reaction Ni(tmeda)Cl2* → NiCl2* + tmeda* on Ni/Si-terminated NiSi(010) (axes b < a < c), tmeda: tetramethylethylenediamine
functional: optB88-vdW//rev-vdW-DF2
remark: this method puts whole depositions too far uphill
reaction energy (each species adsorbed separately): -0.12 eV

GaN(0001) with F at three quarters of a monolayer relative to the top Ga layer, ligand transfer F* + SiCl4 → Cl* + SiFCl3, which hands Cl to a top Ga atom (originally bonded to 3 N and 3 F), cell area 1.40 nm²
functional: RPBE//r²SCAN+rVV10
remark: not checked against measurements; other bonds change too; the polar slab has an unscreened field
reaction energy (from the separated reactants to the separated products): -0.48 eV
reaction energy (from the separated reactants to the adsorbed products, before desorption): -0.05 eV
desorption energy of the gaseous product: -0.43 eV

reaction Al(CH3CH(CH2)CH3)(Me-amd)* → Al(Me-amd)* + CH3CH(CH2)CH3* on Al-terminated NiAl(100), Me-amd: N,N'-dimethylacetamidinate
functional: rev-vdW-DF2
remark: this method puts whole depositions too far uphill
reaction energy (each species adsorbed separately): -0.04 eV

F-terminated Si(100)-(2×1), one F per dimer atom, etch step (*Si)SiF3 + Br(g) → *Si• + SiBrF3(g) (Br• breaking the last Si-Si back bond; once the site has reacted with 2 F2), cell area 1.18 nm²
functional: HSE06-D3(BJ)//r²SCAN+rVV10
remark: not checked against measurements; its electronic state is in doubt; without the halogen atom's spin-orbit coupling
reaction energy (from the separated reactants to the adsorbed products, before desorption): -2.19 eV

bond-breaking step that turns adsorbed Hf(NH)F4 into adsorbed Hf(NH)F3 plus fluorine adatom on Hf/N-terminated HfN(100)
functional: rev-vdW-DF2
remark: this method puts whole depositions too far uphill
reaction energy (each species adsorbed separately): 0.44 eV

six-coordinate site of α-AlF3(01-12), ligand transfer F* + Al(C2H5)3 → C2H5* + AlF(C2H5)2, which hands C2H5 to a top Al atom (originally bonded to 6 F), cell area 1.92 nm²
functional: rev-vdW-DF2//r²SCAN+rVV10
remark: not checked against measurements; the product has a lower form
reaction energy (from the most strongly bound state found to the separated products): 2.75 eV

elementary step CHNH2* → NH2* + CH* on RuAl(110) with mixed Al/Ru termination
functional: r²SCAN+rVV10//rev-vdW-DF2
remark: not checked against measurements; the slab's lower magnetic state isn't used
reaction energy (each species adsorbed separately): -0.82 eV

dissociation of adsorbed CH3CH2OH to adsorbed CH2CH2OH and H on Mo(110) with 2.3 preadsorbed acetylacetonate ligands per nm², 1.75 nm² cell, acac: acetylacetonate
functional: RPBE//rev-vdW-DF2
remark: not checked against measurements; the layer has a lower arrangement that the search missed
reaction energy (each species adsorbed separately): 0.36 eV

amorphous La2Si2O7, reaction Si-O + HCl → Si-Cl + H-O of one molecule with one Si-O bond, at one 1.66 Å bond picked as typical, with the attacked Si bonded to 4 O, and the leaving O to 2 Si at an angle of 118° to the bond
functional: PBE0-D3(BJ) on r²SCAN+rVV10 geometries
remark: the same calculation in r2SCAN+rVV10 missed its lab check on reaction energies; a learned potential made the glass; other bonds change too; the search is unsure in glasses with a metal; the molecule splits at another bond first
reaction energy (from the free gas and the empty glass, negative if favourable): 1.17 eV

the reaction Cu(hfac)(vtms)* + H* → Cu(vtms)* + Hhfac* on Cu(111), Hhfac: hexafluoroacetylacetone (enol), hfac: hexafluoroacetylacetonate, vtms: vinyltrimethylsilane, SiC5H12
functional: rev-vdW-DF2
remark: this method puts whole depositions too far uphill
reaction energy (each species adsorbed separately): 0.40 eV

the reaction AlCl* → Al* + Cl* on Rh(100)
functional: optB88-vdW//rev-vdW-DF2
remark: this method puts whole depositions too far uphill
reaction energy (each species adsorbed separately): 0.15 eV

the reaction Cu(CH3C(CH2)CH3)* → Cu* + CH3C(CH2)CH3* on Al/Cu-terminated θ-CuAl2(101)
functional: rev-vdW-DF2
remark: this method puts whole depositions too far uphill
reaction energy (each species adsorbed separately): 0.17 eV